DFT results

Crystal  Symmetry  Functional  Result  observed
Cs1 Rb1 S1  R$\bar{3}$m, No. 166  GGA-PBEsol  unit cell dimension a 5.526 Å; unit-cell parameter c 27.33 Å; ρ 3.453 g/cm³; average nearest-neighbor distance ⟨d$_{NN}$⟩ 3.332 Å  -
L11 PtCu  R-3m  r²SCAN  unit cell dimension a 2.716 Å; unit-cell parameter c 12.79 Å; ρ 15.77 g/cm³; average nearest-neighbor distance ⟨d$_{NN}$⟩ 2.646 Å; smallest first-neighbour distance of copper 2.646 Å; largest Cu–ligand distance in the first coordination shell 2.716 Å  a = 2.7, c = 12.9 Å (L1_1 (rhombohedral, ordered)); PtCu (rhombohedral mineral, R-3m): density 15.63 g/cm³ (calculated from X-ray cell)